DFT-PBEsol gives B substituting for Zn in ScZnInO4 (space group R3m) (1 in 4) a substitution energy E_sub of -0.30 eV.